Task: estimate the r²SCAN result for orthorhombic VCr2B4 in Immm.
Answer: modulus of elasticity in shear 222 GPa, modulus of elasticity 501 GPa, ν 0.13, crystal density 5.76 g/cm³, K 219 GPa and universal elastic anisotropy index 0.22

Task: estimate the r2SCAN shifted to the HSE06 gap result for Mg6ZrO8 in Fm-3m.
Answer: static refractive index n(0) 1.77, ε_inf 3.14, RI at 589 nm 1.79, constringence 52, photon energy at which the direct absorption coefficient reaches 1 μm⁻¹ 6.28 eV and computed E_onset − Eg 0.07 eV

Q: What does r2SCAN+rVV10 give for K2SrNpTe4 in P2/m?
A: The magnetic moment per atom is 0.00 μB/atom.

Q: What does r2SCAN+U give for Na3CoO4 in Fmm2?
A: The a-axis hole mass mh,a is 3.6 m_0 and the mh* along c is 17 m_0.